r2SCAN+U predicts that Cs2UCl2F4 [C2/m] has a net spin moment of 0.2 Bohr magnetons per atom.

r2SCAN gives Na2Ga2SiS6 [Fdd2, orthorhombic] an average Bader volume of Na of 10.8 Å3, an average Bader volume of Ga of 12.2 Å3, an average Bader volume of Si of 5.6 Å3 and an average Bader volume of S of 33.7 Å3.

r2SCAN gives La5AgS8 [I-4, tetragonal] a Pugh ratio (K/G) of 2.42, a longitudinal sound velocity of 4.51 km/s, a transverse sound velocity of 2.33 km/s, a Debye velocity of 2.61 km/s, a TD of 270 K and a minimum lattice thermal conductivity of 0.62 W/(m K).

r2SCAN+U+rVV10 predicts that Cu2FeBr6 [C2/c, monoclinic] has a distance between the nearest copper and bromine atoms of 2.36 Å and a distance between the nearest iron and bromine atoms of 2.37 Å.